First-principles data

a-SiBCN containing 8 at.% H (Si28B24N54C8H10 cell), reaction Si-C + H2 → Si-H + H-C of one molecule with one Si-C bond, mean over 3 typical bonds; r²SCAN+rVV10 (remark: barely checked against measurements; the glass is a bond-switching model; this glass's gap and easiest reactions may be those of defects; probably about 0.2 eV too low, to judge by coupled cluster on molecules; many such bonds gave no path); relative TS energy ΔE_TS (w.r.t. the gas-phase reactant and guest-free glass) 3.03 eV; E_act with respect to the molecule's most favorable state next to the bond 1.54 eV
C-type Dy2O3, Sn on the Dy site, on the 8a site with 6 O neighbours at a mean 2.28 Å; r²SCAN with HSE06 band edges (remark: this method missed its lab check on levels); zero-phonon line (ZPL) for hole capture at q = -1 3.58 eV; Franck–Condon relaxation energy on hole trapping by the -1 charge state 1.21 eV; average phonon energy for hole capture in charge state -1 47 meV; lower bound on the HR factor for hole capture at charge -1 25.6; classical hole capture barrier (q = -1) 1.15 eV; emission bandwidth at room temperature for hole capture by a center of charge -1 0.66 eV